Simulation summary

| compound | symmetry | case | method | theoretical bandgap energy [eV] | measured |
|---|---|---|---|---|---|
| ZrSeHI | - | sheet, two layers, turned 180°, Se over I | HSEsol | 0.89 | - |
| Sc₂AlGaN₄ | Pm | superlattice with 1/1 periodicity | r2SCANh | 3.89 | - |
| BaLaLuO2 | P4/mmm | 1 + 1 superlattice | hybrid DFT (HSE06) | 0.00 | - |
| ZrPd2Ga | P63/mmc | - | SCAN | 0.00 | - |
| Rb₂K₂ZnCdPbSn | Cm | superlattice with 2/2 periodicity | GW (G₀W₀@r2SCAN) | 0.77 | - |
| IrCd₂Sn₂ | P4/nbm | superlattice with 2/2 periodicity | WC | 0.00 | - |
| AgCuAuI₄ | I4̄ | - | WC | 0.00 | - |
| HoOH | F4̄3m | - | DFT (r2SCAN) | 2.29 | - |
| bcc silver | - | - | sX-LDA | 0.00 | Ag (phase not stated): band gap 0 eV (a metal, no gap) |
| Li₂Lu₂Pd₂SiGe | R3m | superlattice with 2/2 periodicity | DFT (r2SCAN) | 0.53 | - |
| TaWRh4Ni2 | Cm | 2 + 2 superlattice | DFT (r2SCAN) | 0.00 | - |
| wurtzite germanium carbide | P6₃mc | - | r2SCAN+D3(BJ) | 2.69 | - |